Computed values

[HSE06 on r²SCAN geometries] InGaZnO₄ with an amorphous structure, O atom (bonded to 1 In, 1 Ga and 2 Zn; 3.90 Å from the defect) at interstitial H (charge -1; as a hydroxyl; nearest metals Ga at 2.6 Å, Zn at 2.6 Å, Zn at 2.8 Å, In at 2.9 Å and In at 3.1 Å) (remark: such values missed their lab check; a learned potential made the glass; metals trap two of the electrons, and in HSE06 such forms are almost never as stable as charge +1): quadrupole coupling C_Q of ¹⁷O = 3.26 MHz
[LAK on r²SCAN geometries] amorphous indium gallium zinc oxide with an atomic ratio of In:Ga:Zn = 1:3:2, O atom (bonded to 2 Ga; 3.97 Å from the defect) at interstitial H (charge -1; as H on metal; nearest metals Zn at 1.7 Å, Zn at 1.7 Å, Zn at 2.4 Å, Zn at 3.1 Å and In at 3.1 Å) (remark: such values missed their lab check; a learned potential made the glass; usually not the lowest form at this charge): quadrupole coupling C_Q of ¹⁷O = 4.44 MHz
[LAK on r²SCAN geometries] amorphous indium gallium zinc oxide with an atomic ratio of In:Ga:Zn = 5:1:6, O atom (bonded to 2 In and 1 Zn; to 2 In and 2 Zn without the defect; 2.22 Å from the defect) at an O vacancy (charge +2; the missing O was bonded to 4 In; nearest metals In at 1.8 Å, In at 2.2 Å, In at 2.2 Å, In at 2.8 Å and In at 3.6 Å) (remark: such values missed their lab check; a learned potential made the glass; includes a lasting rearrangement of the glass): quadrupole coupling C_Q of ¹⁷O = 4.47 MHz
[r2SCAN] amorphous ternary oxide containing indium and zinc in a mole ratio of 5 to 1, O atom (bonded to 4 In; 2.64 Å from the defect) at interstitial H (charge -1; as H on metal; nearest metals In at 1.9 Å, In at 2.0 Å, In at 2.7 Å, In at 2.9 Å and In at 3.4 Å) (remark: such values missed their lab check; a learned potential made the glass; usually not the lowest form at this charge; includes a lasting rearrangement of the glass): quadrupole coupling C_Q of ¹⁷O = -2.92 MHz, field-gradient asymmetry η = 0.66